Simulation summary

## IrP2O7 (P-1, no. 2)
DFT (r2SCAN) results
bulk modulus: 70 GPa